Calculations on the reaction Mo(CO)6 → Mo(CO)5* + CO at a full inhibitor layer of butylphosphonic acid (bound by BuPO3H2 + OH* → PC4H10O3* + H2O; 3.4 per nm²), less one molecule per cell, on a-SiO$_{2}$ with an OH site density of 4.1 sites/nm² (at a gas pressure of 10 Pa, in a 1.45 nm² simulation cell) with transition-state theory on r2SCAN+rVV10 (remark: not checked against measurements; from a constrained structure, not a true saddle; one patch of a glass that a learned potential made; the slab has a lower form; with estimated vibrations) yield a log₁₀ of the net reaction rate per surface site (s⁻¹) at 150 °C, side reactions ignored of -18.2, a log₁₀ of the net reaction rate per surface site (s⁻¹) at 250 °C, side reactions ignored of -14.8 and a log₁₀ of the net reaction rate per surface site (s⁻¹) at 350 °C, side reactions ignored of -12.5.